Computed values

O vacancy next to 2 substitutional N on 2 neighboring O sites, near the interface of amorphous HfO2 on amorphous InGaZn4O7, in the amorphous HfO2, 0.2 Å away from interface 1 / HSE (remark: one site in one model; a metastable level; the glass itself may hold the carrier; the defect moves or rebonds away from this site; this method missed its lab check) / transition level above valence band of amorphous InGaZn4O7 (+2/+1) 2.23 eV
defect complex of an oxygen vacancy and an added sulfur atom near the a-Al2O3/a-InGaZn4O7 heterointerface, in the amorphous Al2O3, 0.2 Å away from interface 1 / HISS (remark: one site in one model; includes a wider rearrangement of the stack; the same calculation in HSE06 missed its lab check) / transition level above valence band of amorphous InGaZn4O7 (+4/+2) 1.64 eV